{"compound": "amorphous Ga-Zn-O with Ga:Zn = 5:1", "system": "Ga atom (neighbours O at 1.82, 1.84, 1.86 and 1.87 Å; nearest metal Zn at 2.76 Å; 3.96 Å from the defect) at an O vacancy (charge +2; the missing O was bonded to 2 Ga and 1 Zn; nearest metals Zn at 2.2 Å, Ga at 2.4 Å, Ga at 2.9 Å, Zn at 3.3 Å and Ga at 3.3 Å)", "method": "r²SCAN", "remark": "such values missed their lab check; a learned potential made the glass; includes a lasting rearrangement of the glass", "⁷¹Ga quadrupole coupling constant (C_Q) [MHz]": 12.1, "asymmetry parameter η of the electric field gradient tensor": 0.30}
{"compound": "amorphous In-Ga-O with In:Ga = 1:2", "system": "Ga atom (bonded to 4 O; 3.67 Å from the defect) at interstitial H (charge -1; as a hydroxyl; nearest metals Ga at 2.5 Å, Ga at 2.5 Å, Ga at 2.5 Å, Ga at 2.6 Å and In at 2.8 Å)", "method": "HSE06 on r2SCAN geometries", "remark": "such values missed their lab check; a learned potential made the glass; metals trap two of the electrons, and in HSE06 such forms are almost never as stable as charge +1; includes a lasting rearrangement of the glass", "⁷¹Ga quadrupole coupling constant (C_Q) [MHz]": 15.1}
{"compound": "amorphous Ga-Zn-O with Ga:Zn = 2:1", "system": "Ga atom (bonded to 4 O; 2.91 Å from the defect) at interstitial H (charge -1; as H on metal; nearest metals Zn at 1.6 Å, Ga at 1.8 Å, Ga at 2.9 Å, Zn at 3.1 Å and Zn at 3.2 Å)", "method": "HSE06 on r2SCAN geometries", "remark": "such values missed their lab check; a learned potential made the glass; usually not the lowest form at this charge", "⁷¹Ga quadrupole coupling constant (C_Q) [MHz]": -21.8}
{"compound": "Ga₂O₃ (amorphous)", "system": "Ga atom (bonded to 5 O; 3.31 Å from the defect) at an O vacancy (charge +2; the missing O was bonded to 3 Ga; nearest metals Ga at 1.4 Å, Ga at 2.0 Å, Ga at 2.3 Å, Ga at 2.7 Å and Ga at 3.3 Å)", "method": "r²SCAN", "remark": "such values missed their lab check; a learned potential made the glass", "⁷¹Ga quadrupole coupling constant (C_Q) [MHz]": -18.3, "asymmetry parameter η of the electric field gradient tensor": 0.69}